Simulation summary

r2SCAN run on ScMg2Ir2 (Cmmm), 193Ir Mössbauer effect finished: isomer shift against Ir metal (Ir) = 0.48 mm/s
r2SCAN run on Y3Pd2Si4 (C2/m) finished: wavelength (dip in reflectance) = 440 nm, reflectance (dip in reflectance) = 35 %
r2SCAN run on La4Pt2Au5 (P2/m) finished: interband ε2 (0.5 eV) = 63, interband ε2 (0.75 eV) = 42, interband ε2 (1 eV) = 29, interband ε2 (1.25 eV) = 21, interband ε2 (1.5 eV) = 15, interband ε2 (2 eV) = 12
HSE06 run on Cr3MoSe8 (Pm) finished: calculated band gap = 0.00 eV
r2SCAN run on Lu5Si3 (P6_3/mcm) finished: mean Bader basin volume (Lu) = 17.6 Å³, mean Bader basin volume (Si) = 30.0 Å³
r2SCAN+rVV10 run on Na2Ga3Sb3 (Pnma) finished: elastic constant (C11) = 49.3 GPa, elastic constant (C12) = 17.5 GPa, elastic constant (C13) = 17.9 GPa, elastic constant (C22) = 87.9 GPa, elastic constant (C23) = 29.2 GPa, elastic constant (C33) = 85.9 GPa
r2SCAN+rVV10 run on C2P4O4S4F4 (P2/c) finished: electron density of states mass = 2.2 m_e, effective density of conduction states at 300 K = 8.1e+19 per cm³, distance to the next conduction band = 0.00 eV, hole mass = 1.9 m_e, hole density of states mass = 1.8 m_e, effective density of valence states at 300 K = 6.3e+19 per cm³
r2SCAN shifted to the HSE06 gap run on LaCu3Se3 (R-3) finished: refractive index at long wavelengths = 2.97, electronic permittivity = 8.80, refractive index at 589 nm = 3.55, birefringence at long wavelengths = 0.144, birefringence at 589 nm = 0.318, onset of direct absorption at 1 per μm = 2.26 eV
r2SCAN+rVV10 run on CrTaS4 (P2/m) finished: log moment slope with log volume = 0.16, hydrostatic bulk modulus = 30.9 GPa
r2SCAN+rVV10 run on C8HF7N2 (P3_2) finished: electron density of states mass = 11 m_e, effective density of conduction states at 300 K = 9.4e+20 per cm³, distance to the next conduction band = 0.00 eV, hole mass = 18 m_e, hole density of states mass = 13 m_e, effective density of valence states at 300 K = 1.2e+21 per cm³
r2SCAN run on HfCoAl2 (Cmcm) finished: formation energy = -0.52 eV/atom
r2SCAN run on Y4Ru2Au (R-3m) finished: states at Fermi level with spin-orbit coupling = 0.51 per eV per atom